DFT results

Task: estimate the r²SCAN with HSE06 band edges result for the Si_B defect in SrMgB2O5 in P2_1/c, no. 14 (site multiplicity 4, Wyckoff letter e, coordinates 0.36 0.63 0.12).
Answer: 0–0 transition energy for hole capture starting from charge state -1 4.18 eV, structural relaxation energy after a defect of charge -1 captures a hole 1.89 eV, average vibrational quantum for hole capture by a center of charge -1 81 meV, lower-bound Huang-Rhys factor for capture of a hole by the defect with charge -1 23.2, classical barrier for nonradiative hole capture in charge state -1 0.69 eV and PL peak position for radiative hole capture by the -1 charge state 2.29 eV

Q: What does r²SCAN with HSE06 band edges give for the Co_Ca defect in Ca3N2 in R-3c, no. 167 (growth conditions most conducive to defect formation)?
A: The midgap formation energy is 1.55 eV.

Q: What does HSE06 give for a (10-14)-oriented LaAgTeS surface in R-3m, no. 166 (terminated by AgS over LaTe, from the bulk band edges)?
A: The electron affinity (EA) is 2.88 eV.

Task: estimate the HSE06 result for a random alloy of As2S2.625O0.375 in P21/c.
Answer: calculated band gap in the presence of spin-orbit coupling 2.91 eV